1. pristine W(110), Zr atom (bonded to 4 N) of intact adsorbed Zr(NMe2)4, coverage 0.88 per nm²: PBEsol ΔSCF on r²SCAN+rVV10 geometries (remark: its lab check passed, but had no case like this; its calibration, in a metal, may not carry over; at best metastable, as a reacted form is lower; less sure for a transition metal in a compound) Zr 3d5/2 core-level binding energy relative to E_F (calibrated against one experimental peak) 179.59 eV
2. c-silicon, Be interstitial (Be_i), charge +1, spin 1/2, about D3d symmetry, nucleus: Be with 6 Si at 2.29 to 2.30 Å, part of the defect and with the most spin: HSE smallest-magnitude principal ⁹Be hyperfine value -10 MHz, principal ⁹Be hyperfine coupling of middle magnitude -10 MHz, principal ⁹Be hyperfine coupling largest in magnitude -21.8 MHz
3. the reaction CH2N* → HCN* + H* on Si-terminated Mo3Si(110) precovered with 17.7 Si per nm², 1.35 nm² cell: rev-vdW-DF2 (remark: the surface itself rearranges; the search may have missed a lower arrangement of the layer) breaking C-H bond distance at the TS 1.60 Å, magnitude of the imaginary vibrational wavenumber at the saddle point, slab kept rigid 843 1/cm, Bader charge on the adsorbate in the transition state (net) -1.81 e, ΔZPE‡ (forward) -0.21 eV
4. nickel monoaluminide (NiAl) in Pm-3m, Cl_Ni–O_Ni pair (with O off-center), CsCl type structure, 108-site supercell: r²SCAN (remark: the two sharing one site, which wasn't tried, may be lower) Cl–O distance in the lowest-energy configuration found 3.03 Å
5. bare Rh(111) surface, band of the antisymmetric Si-C stretch of CH3 bonded to Si (mixed with the rock of CH3 bonded to Si; 2 modes per cell) at the reacting site after the step SiMe3(NMe2) → SiMe3* + NMe2*, 1.0 nm² cell: rev-vdW-DF2 (remark: the product may have lower forms) mean length of the bonds involved in the stretch 1.903 Å
6. the reaction CH3CH2OH* → CH2CH2OH* + H* on Ru(0001) precovered with 1.9 (MeCp) per nm², 1.59 nm² cell: r²SCAN+rVV10//rev-vdW-DF2 (remark: not checked against measurements) ΔE_r (each adsorbed species calculated separately) -0.20 eV
7. unmodified TiN (100) surface, ordered monolayer of the thiol C11H25NS (R-SH → RS* + ½ H2, R = 11-aminoundecyl), 3.2 molecules per nm², 2 per cell: optB88-vdW on rev-vdW-DF2 geometries (remark: not checked against measurements) SAM formation energy per molecule vs the unfunctionalized surface and gas-phase precursor (negative if exothermic) -2.60 eV
8. the first transition state in the aqueous cleavage of the Ge-Si bond of Ge(OH)3-SiH3 (a cluster model of SiGe) by HF2⁻ with NH4⁺, 3 further explicit waters, etchant at 1 mol/L, its parts already together, associative path; at this point: Ge-F forms: ωB97M-V/SMD//B3LYP-D4 Wiberg bond order between the central Ge and the leaving Si 0.91, IAO atomic charge at the Ge centre 1.31 e, partial charge on the leaving silicon from intrinsic atomic orbital analysis 0.45 e, forming-bond Ge–F Wiberg index 0.18
9. substitutional Al on an Zn site near the amorphous Al2O3/amorphous InGaZn4O7 interface, 2.4 Å into the amorphous InGaZn4O7 from interface 2, at a site bonded to 4 O: r²SCAN (remark: one site in one model; shallow levels aren't counted) stable charge state across the a-InGaZn4O7 band gap 1 e
10. aqueous InCl2(H2O)-OIn(OH)2(H2O) + F⁻ reaction (In–O cleavage, In2O3 cluster model), 3 further explicit waters, etchant at 1 mol/L, an alternative to the lowest path found, a path on which the metal first binds the new group: r²SCAN-D4/SMD//B3LYP-D4 (remark: this method missed its lab check; the metal has fewer neighbors than in many solids, so may react far more easily than its film; the metal may hold too few waters; ωB97M-V's barriers on metals are below measured ones; forms with a further bridge, which can be much lower, were left out) ΔG‡ at 25 °C (maximum rise in G from the reactants or any prior minimum) 47.6 kJ/mol
11. amorphous Ga-Zn oxide (Ga:Zn = 5:1), O atom (of a hydroxyl; neighbours Ga at 1.87 Å (which has 4 O), Ga at 2.19 Å (5 O); H at 0.972 Å; 0.97 Å from the defect) at interstitial H (charge +1; as a hydroxyl; nearest metals Ga at 2.3 Å, Ga at 2.8 Å, Ga at 2.9 Å, Zn at 2.9 Å and Ga at 3.1 Å), 1 eV broadening, energy scale calibrated to ZnO's measured peak: r²SCAN with a full core hole (remark: such values missed their lab check; a learned potential made the glass) O K-edge absorption threshold (taken at a cross-section of 0.25 Mb) 533.64 eV, intensity-weighted mean energy of the O K-edge absorption (528–548 eV) 539.12 eV, E_peak (O K-edge XAS, peak 1 of 2) 536.3 eV, O K-edge XAS peak position (peak 2 of 2) 539.2 eV
12. (Be, Ti)-codoped w-GaN with Be on 4.17% and Ti on 4.17% of cation sites, stress-free, one quasi-random Ga44Be2Ti2N48 cell, lowest unconstrained path found for polarization reversal in 48 formula units: DFT-LDA (remark: not checked against measurements) ΔE_sw (switching barrier) 113.8 meV per formula unit
13. pristine Co(0001), ordered monolayer of the carboxylic acid C19H38O2 (R-COOH → RCOO* + ½ H2, R = octadecyl), 3.81 molecules per nm², 1 per cell: BEEF-vdW on rev-vdW-DF2 geometries (remark: this kind of calculation missed its lab check; such changes were mostly too negative) ΔΦ -1.25 eV
14. a single Mg adatom at an A step (with a square microfacet) of Ni(111): transition-state theory on r²SCAN+rVV10 with RPBE's prefactor (remark: this method missed its lab check on barriers) per-path rate constant for interlayer hopping down the step at 25 °C 1700 s⁻¹, per-path rate constant for interlayer hopping down the step at 100 °C 120000 s⁻¹, per-path rate constant for interlayer hopping down the step at 250 °C 1.5e+07 s⁻¹, per-path rate constant for interlayer hopping down the step at 400 °C 2.2e+08 s⁻¹
15. HfSiO4 in I41/amd, P on Si's site next to a vacancy of O, charge -3, C1 symmetry, local vibrational mode: the only one, mainly a stretch of O-P, in a phonon gap: r²SCAN (remark: may lie within the host's longitudinal optical band) fraction of the mode's kinetic energy on one O atom 1.71 Å from the defect P atom 0.33, mode kinetic energy fraction on the defect P 0.18, normalised kinetic energy distribution (KED) weight of the O atom contributing more to the mode out of 2 nearby 0.12, normalised kinetic energy distribution (KED) weight of the O atom contributing less to the mode out of 2 nearby 0.08
16. unmodified RuAl (110) surface, ordered monolayer of the carboxylic acid C13H23F3O2 (R-COOH → RCOO* + ½ H2, R = 12,12,12-trifluorododecyl), 3.99 molecules per nm², 1 per cell: BEEF-vdW on rev-vdW-DF2 geometries (remark: not checked against measurements; r2SCAN+rVV10's magnetism here may be an artefact) SAM formation energy per molecule vs the unfunctionalized surface and gas-phase precursor (negative if exothermic) -1.97 eV, substrate workfunction (WF) before SAM deposition 4.91 eV